Crystal	Symmetry	Case	Theory	Remark	Result	experiment
GeC	P42/mnm	-	HSE12	-	m_h* (harmonic average over directions) 0.563 m_0	-
RbPbTlBr₆	P312, trigonal	(11-20) face, film 3.8 angstroms in thickness	mBEEF	doubtful: it includes the strain energy of another functional's geometry	E_surf 0.10 J m⁻²	-
TaW₄S₉Te	R3m, rhombohedral	neutral V_S center (site 6 of 9), 45-atom simulation cell, with respect to the elemental phases	PET-OMat-S (machine-learned potential)	doubtful: it includes the strain energy of another functional's geometry	formation energy E_f 3.02 eV	-
Cs2Al2P2S	C2/m	(010) surface, 4.0 Å film	DFT (LDA)	-	ionisation energy 3.36 eV	-
NiSn2	Fm-3m	neutral Ni interstitial, 24-atom cell	HISS	-	density of states N(E) averaged over approximately E_F ± 0.4 eV 0.285 states/eV per atom	-
SrCaCu₂P₂	P-3m1, trigonal	neutral V_Cu center, 24-atom simulation cell, with respect to the elemental phases	AM05	doubtful: it includes the strain energy of another functional's geometry	formation energy E_f 0.70 eV	-
RbHgF₂Br	P2₁/m, monoclinic	-	DFT (r2SCAN)	-	unit-cell edge length a 6.615 Å; cell parameter along the b axis 4.773 Å; c-axis length 8.222 Å; ρ 5.202 g cm⁻³; mean NN distance 2.343 Å; angle between the a and c axes of the conventional cell 96.61 deg	-
Sc₆Ag₅AuAl₆	P3, trigonal	-	r2SCAN+D3(BJ)-ATM	-	mean atomic volume 18.3 Å³ per atom	-
LiScPb2O6	R3	In substituting for Pb (site 1 of 2), 7.14% In	DFT (r2SCAN)	-	unit-cell edge length a 5.455 Å; c-axis length 14.59 Å; average distance from the dopant site to its 6 nearest neighbors 2.183 Å; relative change in mean atomic volume -0.174 %	-
silver gallium ditelluride	R3m, rhombohedral	(11-20) face, film 11.1 angstroms in thickness	HISS+SOC	-	electron affinity (EA) 4.41 eV	-
chalcopyrite cadmium germanium diarsenide	-	-	DFT-PBEsol	-	ΔE_f -0.06 eV atom⁻¹	formation enthalpy = -64.8 kJ/mol
Li₆TaNbO₈	P-1, triclinic	-	HSE03	-	calculated band gap E_g 3.60 eV	-
Ni₅CuAl₄	P4/mmm, tetragonal	(110) face, film 8.1 angstroms in thickness	HSEsol	-	electron work function 4.85 eV	-
MnFe₂	Fmmm, orthorhombic	(001) face, film 11.9 angstroms in thickness	DFT (LDA)	-	calculated band gap E_g 0.00 eV	-
SrIrZnO₅	C2/c, monoclinic	Cd_Zn center, substitution level 1/4	DFT (r2SCAN)	-	ΔE_sub 1.33 eV	-
ordered Ta₀.₅Nb₀.₅Se₄	P422, tetragonal	-	MACE-MPA-0 (machine-learned potential)	-	mean atomic volume 23.1 Å³ per atom	-
TiRu4Ge3	Pmmm	-	MACE-MPA-0 (machine-learned potential)	-	VRH shear modulus G 103.5 GPa; E_VRH 272.4 GPa; max. Γ phonon freq. (computed cell) 259.2 cm⁻¹; Poisson's ratio (Voigt–Reuss–Hill average) 0.315; longitudinal sound speed in the polycrystalline material 6.191 km s⁻¹; transverse elastic wave velocity in the polycrystal 3.216 km s⁻¹	-
Ca2Cu4Ga3Si	P-4m2	-	DFT (r2SCAN)	-	ΔE_f -0.33 eV atom⁻¹	-
ZrCoC	P-62m, hexagonal	(10-10) face, film 20.6 angstroms in thickness	DFT (LDA)	-	electron work function 2.81 eV	-
Ti₂VMo₅N₄	Pmm2, orthorhombic	-	LAK	-	density of states N(E) averaged over approximately E_F ± 0.4 eV 0.507 states/eV per atom	-
Mg₂ZrTiN₄	P2/m, monoclinic	neutral V_N center (next to 3 Mg, 1 Ti and 2 Zr), 48-atom simulation cell, with respect to the elemental phases	r2SCAN+D3(BJ)	-	formation energy E_f 3.65 eV	-
Hf3Ti2In	Cmmm	(010) surface, 19.8 Å film	r2SCAN+SOC	-	electron work function 4.02 eV	-
LaBi₂Sb₂	Cmcm, orthorhombic	(001) face, film 4.7 angstroms in thickness	DFT (LDA)	-	density of states N(E) averaged over approximately E_F ± 0.2 eV 0.425 states/eV per atom	-
AlSn₄	-	(001) thin film, ~13 Å thick, outermost Sn replaced by In	hybrid DFT (HSE06)	-	electron work function 3.87 eV	-
Sr₂SnS₃	C2/c, monoclinic	(001) face, film 11.9 angstroms in thickness	SG4	-	ionisation energy 3.50 eV	-
CoPt2Ni2Si4	P3m1	(11-20) surface, 7.8 Å film	HISS	-	density of states N(E) averaged over approximately E_F ± 0.2 eV 0.323 states/eV per atom	-
AgZn2	P63/mmc	-	DFT (r2SCAN)	-	ρ 8.798 g cm⁻³; mean NN distance 2.616 Å; mean interatomic distance between silver and its 16 nearest neighbouring atoms 2.979 Å	-
Y2Fe3Al	P63/mmc	-	MACE-MPA-0 (machine-learned potential)	-	bulk modulus 86 GPa	-
BaSr2Pd2	Cmc21	(100) surface, 6.7 Å film	vdW-DF3-opt2	doubtful: it includes the strain energy of another functional's geometry	E_surf 0.68 J m⁻²	-
Fe₅NiAl₆	Cmmm, orthorhombic	(010) face, film 12.1 angstroms in thickness	DFT (r2SCAN)	-	net magnetic moment μ 0.52 μB/atom	-
CsVCl₆	F-43m, cubic	(110) face, film 14.2 angstroms in thickness	DFT-PBEsol	-	ionisation energy 7.08 eV	-
ordered PtSe₀.₅S₁.₅	P-3m1, trigonal	-	SCAN+rVV10	-	mean atomic volume 19.3 Å³ per atom	-